Crystal, Case, Theory, Remark, Longitudinal surface stress along the 6.73 Å edge of the surface cell (negative if compressive) [N/m], Surface stress component perpendicular to the 6.73 Å axis (positive in tension) [N/m], Absolute shear surface stress along the 6.73 Å lattice vector [N/m]
a free-standing (-111) film of 5 cation layers cut from monoclinic (P21/c) Hf0.5Zr0.5O2, "Hf and Zr in alternate planes, with 1 × (O replaced by 2 F) on each face per 44 Å² cell", r2SCAN+rVV10, not checked against measurements, 2.98, 3.33, 0.41